compound & symmetry & system & theory & ionization energy [eV] \\
\hline
MgCdTe$_{2}$(10-10) slab & P3m1 & top layer MgTe, then CdTe, from the bulk band edges & r2SCAN+rVV10 & 5.74 \\
Sr$_{6}$YFe(BO$_{3}$)$_{6}$(11-20) slab & R-3 & top layer SrO, then Sr, from the bulk band edges & r2SCAN+U & 4.16 \\